Calculated properties

Pb5Sn2Te7 (No. 71), Immm order with 29% unlike pairs by HSE06 (remark: doubtful: it includes the strain energy of another functional's geometry) -> energy difference ΔE with respect to the Immm arrangement having 48% dissimilar-atom pairs -0.173 meV per atom